We ran r2SCAN+rVV10 on a surface O atom (bonded to 3 In; 0.5 Å below the surface's top heavy atom; one of 6 alike) of bare (111) slab of bixbyite-phase In₂O₃ and found that its length of the shortest oxygen–indium bond is 2.08 Å and its longest O–In bond length is 2.14 Å.